Simulation summary

crystal, symmetry, system, functional, remark, result
hexagonal Sc₆AgTe₂ (scandium silver telluride), "P6̄2m, no. 189", "(101̄0) facet, 13.5-Å-thick slab", rev-vdW-DF2, doubtful: it includes the strain energy of another functional's geometry, surface formation energy 1.07 J/m^2
tetragonal La₄SnSe₃ (lanthanum tin selenide), "I4/mmm, no. 139", -, DFT (r2SCAN), -, average DOS within approximately ±0.2 eV of the Fermi level 0.438 states/eV per atom
monoclinic Sc₂V₃O₈ (scandium vanadium oxide), "C2/m, no. 12", "(100) facet, 5.0-Å-thick slab", r²SCAN+rVV10, -, EA 1.31 eV
orthorhombic CaPbSn₂O₆ (calcium lead tin oxide), "Amm2, no. 38", -, DFT (r2SCAN), -, cell length a 3.809 Å; lattice parameter b 7.744 Å; unit-cell parameter c 9.601 Å